According to r²SCAN+rVV10, Ca adatom on free-standing 1H-WS2 monolayer with a W monovacancy (where it lands) (remark: this method missed its lab check) has a distance from the sheet's mid-plane of 3.06 Å. According to r²SCAN, a Zn atom (with a share of the trapped electrons; neighbours O at 1.94 and 2.10 Å; nearest metal Zn at 2.40 Å; 4.4 Å from the defect) at an O vacancy holding one H (charge -1; as H on metal; the missing O was bonded to 2 In and 2 Zn; nearest metals Zn at 1.8 Å, In at 2.0 Å, In at 2.3 Å, Zn at 2.4 Å and Zn at 3.3 Å) in In-Zn-O in the amorphous phase (In:Zn at. ratio 1:3) (remark: a learned potential made the glass; it may ionize in a larger cell; metals trap two of the electrons, and in HSE06 such forms are almost never as stable as charge +1) has a gain of s electrons in the atom's sphere (relative to the same atom without the defect) of 0.14.